Computed values

Within r²SCAN, a Mo interstitial defect (Mo_i) in tetragonal HfO2 (remark: this charge state isn't settled) is found to have a shortest Mo–O bond length, q = +6 of 1.84 Å, a shortest Mo–O bond length, q = +5 of 2.00 Å, a shortest Mo–O bond length, q = +4 of 2.09 Å, a shortest Mo–O bond length, q = +3 of 2.10 Å, a shortest Mo–O bond length, q = +2 of 2.12 Å and a shortest Mo–O bond length, q = +1 of 2.13 Å. The reaction CHO2* + H2O → HCOOH + OH* at a full inhibitor layer of HCOOH (bound by HCOOH + NH2* → CHO2* + NH3; 4.3 per nm²) on amorphous Si3N4 with 4.3 NH2 and 4.3 NH per nm² (1.16 nm² cell, gas at 10 Pa) was studied in transition-state theory on optB88-vdW//r²SCAN+rVV10 (remark: r2SCAN+rVV10 missed its lab check on layers' densities and losses; its edge-sharing tetrahedra may be unusually reactive; one patch of a glass that a learned potential made; the slab has a lower form), where its activation energy for reaction out of the adsorbed state from the Arrhenius equation at 250 °C equals 0.71 eV, its log10 of the surface reaction rate constant relative to the adsorbed state, k in s⁻¹, T = 250 °C equals 4.2, its decadic logarithm of the reverse reaction rate constant, k in s⁻¹, at 250 °C equals 8.0 and its base-10 logarithm of the reactive sticking coefficient, 250 °C equals -7.7. An In atom (bonded to 6 O at 2.04 to 2.61 Å) in low-density amorphous InGaZnO4 (5.53 g/cm³) (pristine, quenched model 7) was studied in LAK on r²SCAN geometries (remark: such values missed their lab check, which had only other elements; a learned potential made the glass), where its quadrupole coupling constant C_Q of ¹¹⁵In equals 181 MHz. Within ωB97X-D3(BJ), gaseous BCl2(acac)⁻ (doublet, anion of: (acetylacetonato)dichloroborane) is found to have a shortest distance from the central boron atom to a ligand chlorine atom of 1.869 Å, a maximum centre-to-ligand B–Cl distance of 1.929 Å, a B(center)–O(ligand) distance of 1.448 Å, a Cl–B–Cl angle of 108 degrees, a min ∠Cl-B-O of 108 degrees and a ∠(Cl–B–O)_max of 109 degrees. Within r²SCAN on HSE06 geometries, the H–H complex (H_i–H_i) in 4H-SiC [P63mc] (4H polytype, charge -1, spin 1/2, about C1 symmetry, nucleus: C with 4 Si at 1.88 to 1.95 Å and 1 H at 2.10 Å, 2.1 Å from the atom with the most spin) (remark: this charge is never the stable one) is found to have a spin density integrated over the atom's Voronoi cell of 0.038 electrons. Within RPBE ΔSCF on r²SCAN+rVV10 geometries, a surface O atom (bonded to 3 Mo, and to W of the adsorbate; 0.1 Å above the adsorbate-free surface's top heavy atom) beside reacted W(CO)6 (split into C5O5W (on Mo and O) and CO (on Mo)) on Mo(110)-(2×1) with 0.5 ML of O in threefold hollow sites (surface concentration Γ = 0.89 nm⁻²) (remark: its lab check passed, but had no case like this; other products may be lower) is found to have an O 1s core-level binding energy (CLBE, Fermi-level reference, aligned to one measured peak) of 530.82 eV. An O atom (bonded to 1 In and 2 Ga; 3.78 Å from the defect) at an O vacancy (charge +2; the missing O was bonded to 1 In and 2 Ga; nearest metals Ga at 1.8 Å, Ga at 2.2 Å, In at 2.7 Å, Ga at 3.5 Å and Ga at 3.5 Å) in non-crystalline In-Ga oxide of metal composition In:Ga = 1:2 was studied in LAK on r²SCAN geometries (remark: such values missed their lab check; a learned potential made the glass; includes a lasting rearrangement of the glass), where its ¹⁷O quadrupolar coupling constant C_Q equals -4.55 MHz. The reaction N-H* + SnCl4 → N-SnCl3* + HCl on amorphous Si2N2O with 1.7 NH2, 3.4 OH and 3.4 NH per nm² (1.18 nm² cell) was studied in r²SCAN+rVV10 (remark: this method missed its lab check on barriers; a higher saddle may lie on the way; its edge-sharing tetrahedra may be unusually reactive; one patch of a glass that a learned potential made; the slab has a lower form), where its activation barrier from the adsorbed state equals 0.88 eV and its transition-state energy relative to the separated reactants equals -0.51 eV.